Within DFT-LDA, Fe₂CoPt in Cmcm, orthorhombic (applied [010]–[100] shear of +4.5%) is found to have a density of states N(E) averaged over approximately E_F ± 0.2 eV of 0.875 states/eV per atom, a spin polarisation of the electronic states near the Fermi level of -44.93 % and a largest on-site spin moment of 2.686 μB.
Within DFT (PBE), LaPd₂Si₂ in I4/mmm, tetragonal (in the LaMn₂Si₂ lattice) is found to have a density of states N(E) averaged over approximately E_F ± 0.2 eV of 0.711 states/eV per atom, a direction-averaged ω_p of 4.677 eV, an ab-plane unscreened plasma frequency of 3.999 eV, a c-axis unscreened plasma energy of 5.801 eV, a ⟨ρλ⟩ (orientational average) of 11.40 10⁻¹⁶ Ω m² and an in-plane ρ_0 × λ (⊥ c) of 12.62 10⁻¹⁶ Ω m².
FeB-type HfSi in Pnma, orthorhombic (uniaxial strain ∥ [100]: +1%) was studied in LAK, where its density of states N(E) averaged over approximately E_F ± 0.2 eV equals 0.199 states/eV per atom.
Ag₃Cu₃Sn₂ in Pmm2, orthorhombic ((001) in-plane biaxial strain of +1%) was studied in DFT-LDA, where its density of states N(E) averaged over approximately E_F ± 0.2 eV equals 0.255 states/eV per atom and its mean in-plane normal stress in the tension-positive convention equals 1.325 GPa.
Within DFT (PBE), ordered W₀.₅Mo₀.₅Co₃ in P6̄m2, hexagonal (pressure: 5 GPa) is found to have a density of states N(E) averaged over approximately E_F ± 0.2 eV of 0.703 states/eV per atom, a spin polarisation of the electronic states near the Fermi level of -13.13 % and a largest on-site spin moment of 0.372 μB.
cubic perovskite LaFeO₃ (pressure: 2.5 GPa) was studied in DFT (PBE), where its density of states N(E) averaged over approximately E_F ± 0.2 eV equals 0.480 states/eV per atom and its spin polarisation of the electronic states near the Fermi level equals -56.53 %.
CsCl-type FeRh was studied in DFT (PBEsol), where its density of states N(E) averaged over approximately E_F ± 0.2 eV equals 1.064 states/eV per atom, its mean Fermi velocity ⟨v_F⟩ equals 3.006 10⁵ m/s, its spin polarisation of the electronic states near the Fermi level equals -77.53 % and its largest on-site spin moment equals 3.104 μB. In experiments on it, the ordered moment is 3.3 μB (CsCl type, for Fe, antiferromagnetic phase, neutron diffraction).
Ti4Si3Ge in P2/m was studied in MS2, where its density of states N(E) averaged over approximately E_F ± 0.2 eV equals 0.499 states/eV per atom.
Nb2CN in P4/nmm (-0.8% uniaxial strain along [001]) was studied in DFT (PBE), where its density of states N(E) averaged over approximately E_F ± 0.2 eV equals 0.420 states/eV per atom, its elastic strain energy equals 1.477 meV atom⁻¹ and its tension-positive uniaxial stress equals -5.050 GPa.
Hf₂ZrTi₂N₅ in I4/mmm, tetragonal ((001) in-plane biaxial strain of -1.5%) was studied in DFT (PBE), where its density of states N(E) averaged over approximately E_F ± 0.2 eV equals 0.372 states/eV per atom.
TaSiC2 in R3m was studied in LDA (VWN), where its density of states N(E) averaged over approximately E_F ± 0.2 eV equals 0.391 states/eV per atom and its mean Fermi velocity ⟨v_F⟩ equals 3.721 10⁵ m/s.
La₂NiSiO₆ in P4/mmm, tetragonal was studied in DFT (PBEsol) (remark: not the ground state), where its density of states N(E) averaged over approximately E_F ± 0.2 eV equals 0.163 states/eV per atom, its spin polarisation of the electronic states near the Fermi level equals -59.76 % and its largest on-site spin moment equals 0.375 μB.
Ga in C2/c, monoclinic was studied in WC, where its density of states N(E) averaged over approximately E_F ± 0.2 eV equals 0.363 states/eV per atom.
HfZrTiN₃ in P3m1, trigonal ((0001) in-plane biaxial strain of -1.5%) was studied in DFT (PBEsol), where its density of states N(E) averaged over approximately E_F ± 0.2 eV equals 0.332 states/eV per atom, its elastic strain energy equals 7.097 meV atom⁻¹ and its mean in-plane normal stress in the tension-positive convention equals -7.182 GPa.
Within DFT (PBEsol), Ti2PdNiSi4 in Pm (+4.5% shear strain between [010] and [001]) (remark: doubtful) is found to have a density of states N(E) averaged over approximately E_F ± 0.2 eV of 0.334 states/eV per atom.
Ge₄PbC₃ in P3m1, trigonal was studied in r2SCAN meta-GGA, where its density of states N(E) averaged over approximately E_F ± 0.2 eV equals 0.193 states/eV per atom.